compound, space group, theory, DOS at the Fermi level [per eV per atom]
Ba2SrCu2, P4/mbm, r²SCAN, 0.51
tetragonal ZnRuNiMn, P4mm, r²SCAN, 0.64
Y3Ru2Al9, Immm, r²SCAN, 0.45
tetragonal V2YGe2, I4/mmm, r²SCAN, 0.42
Ca2RhGa2, C2/m, r²SCAN, 0.44
rhombohedral Fe7Zr3B2, R-3m, r²SCAN, 0.72
monoclinic In3Ag2Ba2, C2/m, r²SCAN, 0.52
hexagonal Ga3Ti5Sc, P63/mcm, r²SCAN, 0.76